crystal & system & theory & remark & charge state with the lowest formation energy [e] \\
\hline
Li_i in amorphous Si3N4 & E_F − E_VBM = E_g/2 & r²SCAN+rVV10 on r²SCAN geometries & not checked against measurements; a learned potential made the glass; the guest binds to a flaw of the glass in some cells & 1 \\